DFT results

- W3MoGe2Si6 (No. 12), Ga_Si center (next to 3 Mo, 5 Si and 2 W), 1 out of 18: OFR2 electronic DOS in a window of about ±0.4 eV centered on the Fermi energy 0.192 states/eV per atom
- CaNi2 (P63/mmc): DFT (PBEsol) electronic DOS in a window of about ±0.4 eV centered on the Fermi energy 0.923 states/eV per atom
- YHBrI (No. 186), S_Br center, 1 out of 8: rVV10 (remark: doubtful) total magnetic moment per cell 0.402 μB, largest local magnetic moment (spin contribution) 0.127 μB
- Cd2SnSiAs4 (No. 82), (100) surface plane, 14.9 Å thick film: HSE06 hybrid DFT computed smallest direct gap 1.353 eV
- In8GaBi2 (No. 71): DFT (PBEsol) electronic DOS in a window of about ±0.4 eV centered on the Fermi energy 0.441 states/eV per atom
- Pt6Ga8Ge (No. 148), (10-11) surface plane, 11.8 Å thick film: BEEF-vdW (remark: doubtful: it includes the strain energy of another functional's geometry) surface energy per unit area 1.10 J m-2
- La8As3Se5 (R-3m): vdW-DF3-opt1 electronic DOS in a window of about ±0.4 eV centered on the Fermi energy 0.472 states/eV per atom
- Ca3Al2O6 (No. 139): r2SCAN meta-GGA conduction-band effective mass 0.61 m0